DFT results

Ba6EuCl2F12 [No. 174] / r²SCAN / m(Eu) 6.73 μ_B
Fe6CoPd [R-3m] / r²SCAN / m(Co) 1.96 μ_B / m(Pd) 0.55 μ_B
Sc2Cu2Ga [Immm] / r²SCAN / m(Sc) 0.16 μ_B
La5Si2Bi [No. 140] / r²SCAN / m(Bi) -0.03 μ_B
NiPdPt2 [No. 160] / r²SCAN / m(Ni) 1.14 μ_B / m(Pd) 0.30 μ_B
MnAgAu [No. 107] / r²SCAN / m(Mn) 4.16 μ_B / m(Au) 0.05 μ_B
YRu3Si2 [No. 191] / r²SCAN / m(Y) -0.07 μ_B / m(Ru) 0.34 μ_B
Ce5Sn3 [No. 193] / r²SCAN / m(Sn) -0.10 μ_B
C20H40CuN6O8 [P-1] / r²SCAN+rVV10 / m(Cu) 0.64 μ_B
CsNiCoCl6 [No. 149] / r²SCAN+U+rVV10 / m(Ni) 1.67 μ_B / m(Cl) 0.04 μ_B
AgMn(PO4)2 [No. 2] / r²SCAN+U / m(Ag) -0.31 μ_B / m(Mn) 2.58 μ_B
PbNiMo2O8 [No. 164] / r²SCAN+U / m(Ni) 1.72 μ_B